First-principles data

Within HSE06+D3, tetragonal CoSiN2 (I-42d, tetragonal) is found to have a formation energy per atom of -0.93 eV per atom.

tetragonal LaCu16Be7AlGe7Se32 (P-42m, tetragonal) was studied in DFT-HSE06, where its formation energy per atom equals -0.54 eV per atom.

tetragonal ZnIn2GeN4 (I-4, tetragonal) was studied in DFT-r2SCAN, where its formation energy per atom equals -0.18 eV per atom.

tetragonal Sc2FeCo5B2 (P4/mbm, tetragonal) was studied in DFT-r2SCAN, where its formation energy per atom equals -0.41 eV per atom.

Within r2SCAN+rVV10, orthorhombic Cs3CaSn2Br9 (Ima2, orthorhombic) is found to have a formation energy per atom of -1.65 eV per atom.

Within DFT-r2SCAN, orthorhombic FeAuB (Cmcm, orthorhombic) is found to have a formation energy per atom of -0.04 eV per atom.

Within DFT-r2SCAN, trigonal TaIr3Au2 (P-3m1, trigonal) is found to have a formation energy per atom of -0.37 eV per atom.

tetragonal Ni23CuSn4Ge2TeSe3 (P4mm, tetragonal) was studied in DFT-r2SCAN, where its formation energy per atom equals -0.18 eV per atom.

tetragonal Pb2ThO4 (I4/mmm, tetragonal) was studied in r2SCAN+U, where its formation energy per atom equals -2.58 eV per atom.

Within DFT-r2SCAN, orthorhombic Ir8Pd3Hg3CdGa9 (Pmm2, orthorhombic) is found to have a formation energy per atom of -0.39 eV per atom.

MgHf3Zn2Al18 (Pmm2) was studied in DFT-r2SCAN, where its formation energy per atom equals -0.19 eV per atom.

monoclinic HgRh2S4 (P2/m, monoclinic) was studied in DFT-r2SCAN, where its formation energy per atom equals -0.45 eV per atom.